Computed values

## Ba2 Fe1 Mn1 O6 [P4/mmm]
DFT (PBEsol) results
volume: 11.9 A^3/atom

## Cd5Hg3S4Se4 [R3m]
DFT (PBE) results
cell length a: 4.307 Å
lattice parameter c: 84.51 Å
density: 5.900 g/cm³
⟨d$_{NN}$⟩: 2.619 Å

## ordered TaMo$_{0.5}$W$_{0.5}$Si$_{4}$ [C222]
DFT (PBE) results
volume: 14.3 A^3/atom

## ordered Cd$_{0.25}$Hg$_{0.25}$Zn$_{0.5}$Se [P3m1], on the lattice of CdHgZn2S4
DFT (PBEsol) results
average electron effective mass: 0.06 mₑ

## ordered Ba$_{0.5}$Ca$_{0.5}$Pd$_{2}$Sb$_{2}$ [I4/mmm]
r2SCAN meta-GGA results
enthalpy of formation: -0.70 eV per atom

## ordered IrIn$_{1.25}$Ga$_{0.75}$ [P-43m]
r2SCAN meta-GGA results
volume: 19.8 A^3/atom

## K1 O6 Sc1 Zr2 [P4/mmm]
r2SCAN meta-GGA results
remark: doubtful: it includes the strain energy of another functional's geometry
enthalpy of formation: -3.17 eV per atom

## tin dioxide [C222$_{1}$]
rSCAN results
remark: doubtful: it includes the strain energy of another functional's geometry
enthalpy of formation: -1.42 eV per atom
measured: SnO2 (rutile, P42/mnm): formation enthalpy -2.006 eV/atom

## Pb2TiMnO6 [P4/mmm]
MACE-MPA-0 (machine-learned potential) results
volume: 12.3 A^3/atom

## Ag1 Lu1 O2 [R-3m]
PET-MAD-S 1.6+D3(BJ) (machine-learned potential) results
lowest ω$_{opt}$(Γ) (< 0 if imaginary): 30.67 cm-1

## MgSnAs2 [R3m]
r2SCAN meta-GGA results
density: 4.389 g/cm³
⟨d$_{NN}$⟩: 2.582 Å
cell length a: 4.285 Å
lattice parameter c: 20.91 Å
average As-site bond length (4 nearest neighbors): 2.630 Å

## zinc-blende aluminum arsenide, -1.2% uniaxial strain along [001]
DFT (PBE) results
average electron effective mass: 0.33 mₑ
measured: unstrained AlAs (zincblende, F-43m): electron mass 0.35 m_e (300 K)

## In1 S3 Zr2 [P-3m1]
TPSS results
DOS near E$_{F}$ (about ±0.2 eV): 0.488 states/eV per atom

## barium iron niobate [P4/mmm], -3% biaxial strain in the (001) plane
CHGNet 0.3.0 (machine-learned potential) results
volume: 13.6 A^3/atom

## Si [C2/m], -0.8% biaxial strain in the (001) plane
DFT (PBEsol) results
lowest ω$_{opt}$(Γ) (< 0 if imaginary): 67.07 cm-1

## Mn1 Ta1 Zr1 [Imma], -3% biaxial strain in the (010) plane, other dimensions held
DFT (PBEsol) results
DOS near E$_{F}$ (about ±0.2 eV): 0.763 states/eV per atom